Relaxed structures from a DFT study of Mn on Ge's site at the 90° Shockley partial in Ge (Fd-3m)

They can include metastable forms and reference structures, such as a clean host or a free molecule. Learned potentials proposed many of the starting structures, and made any amorphous part.

The defect in the dipole's cell (Ge575Mn, net moment 3 μB), relaxed in r2SCAN:
576
Lattice="19.6782 -19.7375 0.0104 21.9969 19.7375 -0.0297 0 0 16.0607" pbc="T T T"
Ge 20.504 -16.855 0.022
Ge 22.785 -16.018 0.017
Ge 15.728 -13.572 0.018
Ge 22.694 -13.56 0.01
Ge 18.048 -12.741 0.017
Ge 24.973 -12.695 0.005
Ge 11.01 -10.301 0.019
Ge 18.018 -10.272 0.011
Ge 24.944 -10.253 -0.001
Ge 20.341 -9.452 0.006
Ge 20.374 -6.988 0.005
Ge 15.732 -6.159 0.002
Ge 22.699 -6.164 -0.002
Ge 29.568 -6.208 -0.003
Ge 8.612 -6.146 0.011
Ge 36.297 -3.764 0.002
Ge 8.528 -3.668 0
Ge 15.835 -3.688 0.001
Ge 22.809 -3.701 -0.002
Ge 3.827 -2.878 0.025
Ge 18.208 -2.877 -0.002
Ge 31.86 -2.885 0.024
Ge 18.527 -0.424 0.006
Ge 38.269 -0.439 0.001
Ge 35.92 0.35 -0.005
Ge 1.13 0.416 0.043
Ge 35.505 2.81 0.016
Ge 7.674 2.918 -0.004
Ge 21.156 2.871 -0.003
Ge 14.359 3.022 0.014
Ge 30.639 3.561 0.028
Ge 23.505 3.699 -0.005
Ge 37.813 3.696 0.003
Ge 16.661 3.769 -0.001
Ge 30.66 6.072 0.016
Ge 16.721 6.206 0.002
Ge 23.612 6.161 -0.004
Ge 33.003 6.928 -0.003
Ge 19.026 7.01 -0.005
Ge 25.955 6.969 -0.001
Ge 25.984 9.44 -0.003
Ge 19.045 9.458 0
Ge 14.452 10.267 0.019
Ge 21.349 10.284 -0.007
Ge 28.317 10.255 0.01
Ge 14.419 12.706 0.049
Ge 21.312 12.741 -0.006
Ge 28.29 12.735 -0.003
Ge 16.704 13.533 -0.004
Ge 23.618 13.564 -0.008
Ge 23.52 16.024 -0.006
Ge 18.879 16.838 0
Ge 3.495 -0.414 0.088
Ge 7.951 0.449 0.074
Ge 13.926 0.644 0.272
Mn 32.654 -0.607 0.679
Ge 11.606 0.651 1.304
Ge 11.043 3.004 1.84
Ge 12.198 -6.084 1.944
Ge 12.234 -3.578 1.875
Ge 28.948 -0.485 1.939
Ge 24.361 0.401 1.925
Ge 8.717 7.072 1.934
Ge 17.043 -16.852 2.03
Ge 19.338 -16.015 2.03
Ge 19.234 -13.557 2.021
Ge 26.125 -13.524 1.997
Ge 14.511 -12.791 2.026
Ge 21.537 -12.731 2.015
Ge 14.504 -10.295 2.014
Ge 21.502 -10.274 2.01
Ge 28.377 -10.242 1.976
Ge 16.842 -9.461 2.021
Ge 30.691 -9.484 1.995
Ge 9.84 -9.441 2.027
Ge 23.806 -9.439 2.008
Ge 30.68 -7.061 1.997
Ge 16.876 -6.981 2.021
Ge 23.835 -6.988 2.005
Ge 9.844 -6.929 2.014
Ge 19.221 -6.168 2.014
Ge 26.146 -6.172 1.993
Ge 5.033 -3.69 2.038
Ge 19.33 -3.7 2.016
Ge 26.245 -3.719 1.992
Ge 35.207 -2.96 2.039
Ge 21.68 -2.874 2.002
Ge 28.564 -2.93 2.014
Ge 7.355 -2.827 2.045
Ge 14.678 -2.815 1.985
Ge 34.772 -0.546 2.008
Ge 21.981 -0.42 1.983
Ge 17.493 0.426 2.034
Ge 39.362 0.421 2
Ge 4.265 2.888 2.018
Ge 17.72 2.884 2.011
Ge 24.667 2.856 1.987
Ge 34.192 3.538 2.018
Ge 27.065 3.634 1.981
Ge 20.043 3.707 2.005
Ge 6.51 3.77 1.98
Ge 13.273 3.901 1.994
Ge 27.134 6.118 1.992
Ge 34.169 6.057 2.006
Ge 20.146 6.164 2.003
Ge 13.298 6.307 2.006
Ge 29.497 6.911 2.035
Ge 15.607 7.042 2.009
Ge 22.467 6.994 2.001
Ge 29.51 9.419 2.014
Ge 15.607 9.471 2.018
Ge 22.499 9.456 2.002
Ge 17.901 10.287 2.005
Ge 24.821 10.278 2.001
Ge 17.859 12.732 2.006
Ge 24.794 12.746 2.002
Ge 20.148 13.559 2.003
Ge 27.115 13.578 2.004
Ge 20.046 16.009 2.001
Ge 22.326 16.849 1.998
Ge 22.013 19.311 2.008
Ge 32.944 -6.201 2.064
Ge 32.91 -3.739 2.092
Ge 15.179 -0.384 2.082
Ge 4.67 0.435 2.094
Ge 31.763 2.716 2.087
Ge 7.084 -0.356 2.199
Ge 31.288 0.26 2.518
Ge 11.741 -0.356 3.608
Ge 11.13 -2.765 3.91
Ge 27.73 0.357 3.898
Ge 9.888 3.856 3.861
Ge 9.873 6.28 3.918
Ge 20.512 -16.85 4.037
Ge 22.791 -16.01 4.035
Ge 15.739 -13.57 4.029
Ge 22.69 -13.559 4.024
Ge 18.057 -12.741 4.028
Ge 24.978 -12.727 4.015
Ge 11.007 -10.304 4.032
Ge 18.026 -10.276 4.023
Ge 24.939 -10.283 4.012
Ge 20.347 -9.455 4.018
Ge 27.231 -9.464 3.993
Ge 13.336 -9.429 4.012
Ge 20.379 -6.994 4.015
Ge 27.234 -7.037 4.002
Ge 13.351 -6.923 3.987
Ge 29.544 -6.303 4.006
Ge 22.7 -6.164 4.01
Ge 8.682 -6.058 4.032
Ge 15.714 -6.13 4.026
Ge 29.571 -3.898 4.015
Ge 36.326 -3.772 4.048
Ge 22.807 -3.706 4.004
Ge 15.789 -3.647 4.032
Ge 8.669 -3.535 4.025
Ge 3.798 -2.887 4.035
Ge 18.184 -2.862 4.024
Ge 25.133 -2.886 3.994
Ge 3.473 -0.422 4.041
Ge 25.393 -0.433 3.959
Ge 38.252 -0.43 3.996
Ge 1.145 0.424 4.021
Ge 20.879 0.417 4.023
Ge 35.89 0.397 3.956
Ge 28.184 2.795 4.021
Ge 35.514 2.85 4.01
Ge 14.295 2.91 3.978
Ge 21.168 2.872 4.007
Ge 7.622 3.017 4.015
Ge 16.607 3.715 4.013
Ge 23.519 3.696 3.993
Ge 37.829 3.703 4.005
Ge 16.698 6.17 4.013
Ge 23.623 6.164 4.001
Ge 33.001 6.924 4.018
Ge 19.008 6.987 4.008
Ge 25.969 6.975 3.995
Ge 12.16 7.076 4.009
Ge 19.035 9.439 4.007
Ge 12.151 9.497 4.013
Ge 26.002 9.456 4.002
Ge 14.455 10.275 4.02
Ge 21.339 10.271 4.01
Ge 28.341 10.291 4.011
Ge 14.431 12.708 4.039
Ge 21.303 12.728 4.01
Ge 28.338 12.789 4.006
Ge 16.716 13.528 4.026
Ge 23.606 13.554 4.007
Ge 23.501 16.012 4.004
Ge 18.897 16.846 4.012
Ge 18.504 -0.408 4.08
Ge 14.036 0.447 4.061
Ge 30.631 3.54 4.121
Ge 30.655 6.06 4.069
Ge 31.794 -2.983 4.176
Ge 8.05 0.628 4.302
Ge 31.229 -0.652 4.822
Ge 10.36 0.641 5.343
Ge 28.901 -0.647 5.773
Ge 10.923 2.983 5.87
Ge 19.329 -16.024 6.047
Ge 19.228 -13.564 6.04
Ge 26.123 -13.511 6.038
Ge 14.557 -12.738 6.035
Ge 21.531 -12.74 6.035
Ge 14.529 -10.26 6.018
Ge 21.493 -10.283 6.03
Ge 28.384 -10.258 5.996
Ge 23.796 -9.457 6.019
Ge 30.684 -9.459 6.031
Ge 9.837 -9.445 6.039
Ge 16.862 -9.444 6.027
Ge 16.892 -6.975 6.022
Ge 23.814 -7.01 6.02
Ge 30.68 -7.038 6.036
Ge 9.843 -6.939 6.036
Ge 19.233 -6.165 6.021
Ge 26.119 -6.207 6.01
Ge 12.191 -6.091 6.011
Ge 26.178 -3.771 6.012
Ge 5.014 -3.711 6.031
Ge 19.344 -3.703 6.018
Ge 12.22 -3.587 5.985
Ge 28.479 -3.028 5.998
Ge 21.692 -2.873 6.012
Ge 35.178 -2.921 6.039
Ge 7.316 -2.823 6.022
Ge 21.997 -0.421 6.017
Ge 34.928 -0.45 6.006
Ge 24.337 0.418 5.986
Ge 39.393 0.419 5.995
Ge 4.269 2.899 6.032
Ge 17.706 2.876 6.022
Ge 24.642 2.872 6.009
Ge 13.233 3.745 5.994
Ge 20.039 3.699 6.012
Ge 27.017 3.676 6.002
Ge 34.323 3.673 6.044
Ge 6.52 3.792 6.043
Ge 27.114 6.148 6.012
Ge 34.234 6.147 6.024
Ge 13.268 6.191 6
Ge 20.143 6.161 6.014
Ge 8.732 7.047 5.954
Ge 15.571 7.002 6.016
Ge 22.468 6.983 6.01
Ge 29.469 6.951 6.041
Ge 15.588 9.446 6.026
Ge 22.498 9.446 6.013
Ge 29.499 9.444 6.024
Ge 17.895 10.25 6.017
Ge 24.821 10.264 6.011
Ge 17.867 12.691 6.017
Ge 24.788 12.732 6.011
Ge 20.148 13.555 6.017
Ge 27.106 13.56 6.012
Ge 20.058 16.011 6.019
Ge 22.34 16.85 6.017
Ge 22.065 19.32 6.012
Ge 17.029 -16.858 6.051
Ge 32.978 -6.261 6.074
Ge 32.958 -3.84 6.125
Ge 14.633 -2.814 6.065
Ge 6.802 -0.384 6.131
Ge 4.498 0.431 6.075
Ge 17.323 0.431 6.089
Ge 32.002 2.799 6.135
Ge 14.896 -0.345 6.199
Ge 32.652 0.398 6.467
Ge 10.227 -0.389 7.622
Ge 27.912 0.347 7.845
Ge 10.851 -2.802 7.918
Ge 9.889 3.841 7.911
Ge 22.789 -16.017 8.05
Ge 22.696 -13.559 8.042
Ge 18.055 -12.736 8.049
Ge 24.975 -12.693 8.037
Ge 18.021 -10.268 8.042
Ge 24.947 -10.25 8.031
Ge 13.344 -9.454 8.028
Ge 20.343 -9.449 8.037
Ge 27.248 -9.433 8.004
Ge 13.377 -6.965 8.002
Ge 20.372 -6.986 8.035
Ge 27.268 -6.993 8.017
Ge 15.731 -6.158 8.032
Ge 22.696 -6.163 8.028
Ge 29.576 -6.192 8.038
Ge 8.611 -6.145 8.041
Ge 36.326 -3.796 8.02
Ge 8.527 -3.668 8.031
Ge 15.834 -3.687 8.03
Ge 22.801 -3.701 8.027
Ge 29.611 -3.747 8.043
Ge 18.207 -2.876 8.026
Ge 25.131 -2.878 8.015
Ge 18.527 -0.424 8.031
Ge 25.501 -0.432 7.95
Ge 38.351 -0.436 8.018
Ge 20.864 0.419 8.006
Ge 36.046 0.377 7.987
Ge 28.205 2.812 7.978
Ge 7.672 2.917 8.026
Ge 21.154 2.872 8.023
Ge 14.36 3.021 8.042
Ge 23.502 3.7 8.018
Ge 37.831 3.707 8.04
Ge 16.661 3.77 8.026
Ge 30.649 6.088 8.039
Ge 16.72 6.209 8.026
Ge 23.61 6.162 8.022
Ge 9.865 6.262 7.962
Ge 32.998 6.935 8.026
Ge 12.164 7.036 8.003
Ge 19.028 7.007 8.024
Ge 25.953 6.97 8.023
Ge 25.982 9.441 8.025
Ge 12.159 9.457 8.008
Ge 19.047 9.455 8.028
Ge 14.458 10.254 8.042
Ge 21.351 10.281 8.022
Ge 28.315 10.256 8.035
Ge 21.314 12.738 8.024
Ge 28.289 12.736 8.025
Ge 16.721 13.507 8.017
Ge 23.62 13.562 8.022
Ge 23.522 16.022 8.025
Ge 18.898 16.834 8.026
Ge 20.509 -16.855 8.057
Ge 15.737 -13.564 8.05
Ge 11.007 -10.296 8.05
Ge 3.828 -2.88 8.057
Ge 3.504 -0.415 8.126
Ge 1.144 0.417 8.088
Ge 7.947 0.448 8.106
Ge 35.529 2.818 8.053
Ge 30.619 3.586 8.057
Ge 14.434 12.685 8.071
Ge 31.923 -2.981 8.164
Ge 13.928 0.643 8.302
Ge 32.501 -0.647 8.719
Ge 11.607 0.649 9.334
Ge 34.791 -0.636 9.807
Ge 12.234 -3.576 9.906
Ge 11.044 3.002 9.87
Ge 26.124 -13.528 10.028
Ge 21.536 -12.732 10.047
Ge 14.5 -10.299 10.044
Ge 21.501 -10.275 10.041
Ge 28.375 -10.251 10.007
Ge 30.689 -9.499 10.023
Ge 23.803 -9.44 10.039
Ge 30.681 -7.081 10.027
Ge 23.83 -6.988 10.035
Ge 9.844 -6.927 10.045
Ge 19.217 -6.169 10.045
Ge 26.139 -6.171 10.024
Ge 12.198 -6.083 9.975
Ge 19.324 -3.701 10.046
Ge 26.229 -3.717 10.024
Ge 35.221 -3.027 10.048
Ge 21.671 -2.874 10.032
Ge 14.68 -2.814 10.016
Ge 28.783 -0.451 9.964
Ge 21.961 -0.419 10.014
Ge 24.328 0.408 9.96
Ge 39.366 0.416 10.05
Ge 17.721 2.887 10.04
Ge 24.654 2.861 10.016
Ge 34.169 3.524 10.042
Ge 27.047 3.646 10.009
Ge 20.045 3.707 10.036
Ge 6.509 3.767 10.012
Ge 13.274 3.898 10.024
Ge 34.158 6.048 10.03
Ge 27.126 6.128 10.022
Ge 20.146 6.165 10.034
Ge 13.3 6.303 10.035
Ge 15.61 7.035 10.037
Ge 22.468 6.993 10.032
Ge 8.715 7.065 9.964
Ge 29.506 9.427 10.042
Ge 15.613 9.462 10.046
Ge 22.498 9.455 10.034
Ge 17.905 10.281 10.036
Ge 24.821 10.276 10.033
Ge 17.865 12.724 10.039
Ge 24.793 12.744 10.035
Ge 20.152 13.555 10.034
Ge 27.115 13.576 10.036
Ge 20.05 16.005 10.034
Ge 22.329 16.846 10.032
Ge 17.047 -16.857 10.067
Ge 19.34 -16.016 10.064
Ge 19.233 -13.559 10.054
Ge 14.503 -12.797 10.055
Ge 16.839 -9.464 10.051
Ge 9.838 -9.438 10.059
Ge 16.873 -6.983 10.051
Ge 32.969 -6.29 10.113
Ge 5.032 -3.691 10.071
Ge 28.541 -2.915 10.054
Ge 7.354 -2.828 10.078
Ge 15.183 -0.382 10.113
Ge 4.669 0.433 10.133
Ge 17.499 0.427 10.064
Ge 31.702 2.764 10.131
Ge 4.265 2.885 10.051
Ge 29.487 6.923 10.061
Ge 22.016 19.308 10.051
Ge 32.956 -3.87 10.164
Ge 7.084 -0.357 10.234
Ge 31.072 0.358 10.388
Ge 11.744 -0.356 11.638
Ge 11.131 -2.764 11.941
Ge 35.743 0.339 11.918
Ge 9.888 3.852 11.892
Ge 9.873 6.276 11.948
Ge 24.975 -12.731 12.045
Ge 24.935 -10.287 12.041
Ge 20.34 -9.462 12.048
Ge 27.228 -9.469 12.021
Ge 13.333 -9.431 12.042
Ge 20.373 -6.999 12.045
Ge 27.228 -7.043 12.029
Ge 13.351 -6.925 12.018
Ge 29.537 -6.312 12.027
Ge 22.692 -6.167 12.04
Ge 29.564 -3.908 12.035
Ge 22.795 -3.709 12.034
Ge 25.114 -2.885 12.024
Ge 25.343 -0.427 12.002
Ge 38.162 -0.442 11.997
Ge 27.654 0.38 11.951
Ge 35.48 2.813 12.027
Ge 14.296 2.911 12.009
Ge 21.168 2.872 12.042
Ge 7.623 3.015 12.046
Ge 16.608 3.715 12.045
Ge 23.518 3.697 12.031
Ge 37.803 3.679 12.03
Ge 16.699 6.17 12.047
Ge 23.623 6.165 12.035
Ge 32.995 6.919 12.046
Ge 19.009 6.988 12.042
Ge 25.969 6.975 12.032
Ge 12.161 7.069 12.039
Ge 19.033 9.441 12.044
Ge 12.152 9.487 12.042
Ge 26.002 9.456 12.035
Ge 21.339 10.271 12.043
Ge 28.341 10.29 12.045
Ge 21.301 12.729 12.045
Ge 28.338 12.788 12.038
Ge 23.605 13.553 12.041
Ge 23.498 16.011 12.04
Ge 18.896 16.846 12.04
Ge 20.51 -16.853 12.072
Ge 22.789 -16.012 12.067
Ge 15.723 -13.589 12.057
Ge 22.688 -13.561 12.055
Ge 18.044 -12.754 12.058
Ge 11.005 -10.307 12.061
Ge 18.018 -10.286 12.053
Ge 8.682 -6.058 12.064
Ge 15.713 -6.131 12.057
Ge 36.329 -3.775 12.084
Ge 15.789 -3.647 12.064
Ge 8.67 -3.535 12.057
Ge 3.797 -2.889 12.069
Ge 18.184 -2.861 12.057
Ge 3.467 -0.424 12.081
Ge 18.505 -0.407 12.115
Ge 1.134 0.42 12.067
Ge 14.039 0.448 12.092
Ge 20.88 0.417 12.064
Ge 28.156 2.813 12.053
Ge 30.639 6.082 12.101
Ge 14.466 10.24 12.061
Ge 14.449 12.66 12.087
Ge 16.717 13.522 12.056
Ge 31.796 -3.019 12.171
Ge 30.593 3.58 12.16
Ge 8.053 0.627 12.334
Ge 31.222 -0.66 12.647
Ge 10.363 0.641 13.374
Ge 28.923 -0.654 13.74
Ge 10.925 2.983 13.901
Ge 14.522 -10.271 14.048
Ge 28.38 -10.262 14.024
Ge 23.791 -9.461 14.048
Ge 23.81 -7.014 14.047
Ge 26.113 -6.208 14.035
Ge 12.191 -6.092 14.042
Ge 26.17 -3.772 14.032
Ge 12.221 -3.587 14.016
Ge 28.469 -3.03 14.01
Ge 21.691 -2.874 14.048
Ge 34.81 -0.467 14.031
Ge 24.34 0.417 14.047
Ge 39.309 0.403 14.019
Ge 24.642 2.871 14.049
Ge 13.235 3.745 14.026
Ge 20.04 3.699 14.046
Ge 13.268 6.192 14.033
Ge 20.144 6.161 14.048
Ge 8.73 7.043 13.982
Ge 22.469 6.983 14.044
Ge 22.498 9.446 14.047
Ge 24.821 10.264 14.045
Ge 24.788 12.731 14.044
Ge 27.107 13.559 14.044
Ge 22.012 19.318 14.041
Ge 17.009 -16.867 14.075
Ge 19.314 -16.032 14.075
Ge 19.219 -13.572 14.069
Ge 26.121 -13.512 14.067
Ge 14.542 -12.754 14.063
Ge 21.524 -12.746 14.064
Ge 21.488 -10.288 14.059
Ge 16.855 -9.452 14.057
Ge 30.681 -9.47 14.056
Ge 9.838 -9.448 14.071
Ge 16.888 -6.98 14.053
Ge 30.673 -7.049 14.057
Ge 9.844 -6.941 14.067
Ge 32.972 -6.285 14.094
Ge 19.231 -6.168 14.052
Ge 32.933 -3.866 14.14
Ge 5.015 -3.712 14.063
Ge 19.342 -3.705 14.051
Ge 35.149 -2.927 14.06
Ge 7.317 -2.824 14.053
Ge 14.633 -2.814 14.097
Ge 21.998 -0.422 14.064
Ge 4.501 0.431 14.106
Ge 17.324 0.432 14.124
Ge 31.957 2.764 14.131
Ge 4.27 2.898 14.062
Ge 17.707 2.877 14.056
Ge 34.288 3.637 14.064
Ge 27.016 3.676 14.051
Ge 6.52 3.79 14.074
Ge 27.114 6.148 14.051
Ge 34.218 6.121 14.05
Ge 15.573 6.997 14.056
Ge 29.47 6.952 14.085
Ge 15.59 9.438 14.072
Ge 29.499 9.443 14.061
Ge 17.891 10.258 14.054
Ge 17.858 12.703 14.059
Ge 20.141 13.559 14.051
Ge 20.048 16.017 14.055
Ge 22.331 16.852 14.05
Ge 6.804 -0.385 14.162
Ge 14.897 -0.345 14.232
Ge 32.487 0.322 14.426
Ge 10.229 -0.389 15.652
Ge 10.852 -2.803 15.948
Ge 28.012 0.322 15.88
Ge 9.89 3.843 15.941
Ge 27.245 -9.437 16.031
Ge 13.378 -6.966 16.032
Ge 27.261 -6.998 16.042
Ge 29.606 -3.765 16.046
Ge 25.144 -2.878 16.045
Ge 25.562 -0.437 15.987
Ge 20.864 0.418 16.046
Ge 28.227 2.796 16.013
Ge 9.865 6.266 15.993
Ge 12.163 7.04 16.035
Ge 12.156 9.463 16.04
Ge 13.345 -9.456 16.058
